Computed values

compound & symmetry & case & functional & remark & result \\
\hline
Hg2TeS & R-3m, no. 166 & on the lattice of Ga2TeS & GGA-PBEsol & - & mean distance to the nearest neighbour 2.710 Å; mean distance from the Hg site to its 6 nearest neighbours 2.755 Å \\
In6P3As2Sb & P-4m2 & +3% shear strain between [100] and [001] & GGA-PBEsol & - & mean distance to the nearest neighbour 2.592 Å; shortest distance from Sb to its first shell of neighbours 2.751 Å; longest distance from Sb to its first shell of neighbours 2.782 Å \\
Bi2SeTe2 & - & 2D sheet & GGA-PBEsol & - & mean distance to the nearest neighbour 3.003 Å; height between the outermost atoms 7.371 Å; lattice constant a 4.272 Å; mean distance from the Bi site to its 6 nearest neighbours 3.086 Å \\
zincblende indium phosphide & F-43m, no. 216 & +2% biaxial strain in the (001) plane, other dimensions held & GGA-PBE & - & mean distance to the nearest neighbour 2.617 Å; shortest distance from P to its first shell of neighbours 2.617 Å; longest distance from P to its first shell of neighbours 2.617 Å \\
Sn3GeO8 & Immm, no. 71 & +1.5% uniaxial strain along [010], other dimensions held & GGA-PBE & - & mean distance to the nearest neighbour 2.005 Å; shortest distance from Sn to its first shell of neighbours 2.064 Å; longest distance from Sn to its first shell of neighbours 2.113 Å \\
NiSi (nickel monosilicide) & P2_13, no. 198 & on the lattice of IrSi & GGA-PBE & - & mean distance to the nearest neighbour 2.357 Å; mean distance from the Ni site to its 13 nearest neighbours 2.730 Å \\
CoCuPt intermetallic & P6_3/mmc, no. 194 & on the lattice of CoCuIn & GGA-PBEsol & - & mean distance to the nearest neighbour 2.525 Å; mean distance from the Pt site to its 11 nearest neighbours 2.682 Å \\
hafnium chromium nitride (HfCrN2) & P-6, no. 174 & on the lattice of HfMoN2 & r²SCAN & - & mean distance to the nearest neighbour 2.050 Å; mean distance from the Cr site to its first shell of neighbours 2.097 Å \\
rhombohedral CsGeCl3 & R3m & on the lattice of CsGeBr3 & GGA-PBEsol & - & mean distance to the nearest neighbour 2.685 Å; mean distance from the Cl site to its 2 nearest neighbours 2.746 Å \\
HfO2 & P42/nmc & at 2 GPa & GGA-PBE & doubtful & mean distance to the nearest neighbour 2.081 Å; mean distance from the Hf site to its 4 nearest neighbours 2.081 Å \\
MoTaSe2Te2 & P-6m2, no. 187 & +2.4% uniaxial strain along [1-100], other dimensions held & rev-vdW-DF2 & - & mean distance to the nearest neighbour 2.673 Å; shortest distance from Mo to its first shell of neighbours 2.727 Å; longest distance from Mo to its first shell of neighbours 2.741 Å \\
ZnGa2Te4 (zinc gallium telluride) & I-4, no. 82 & on the lattice of CdGa2Te4 & GGA-PBE & - & mean distance to the nearest neighbour 2.701 Å; mean distance from the Zn site to its 4 nearest neighbours 2.737 Å \\